First-principles data

Crystal	System	Method	Remark	Energy change on moving the solute from a substitutional site in bulk Cu to the segregation site [eV]
aluminum at the Σ13 (320)[001] symmetric tilt boundary of face-centered cubic Cu	replacing copper 1.3 Å from the grain-boundary plane, one solute atom for every 0.69 nm²	DFT (r2SCAN)	this method missed its lab check	-0.05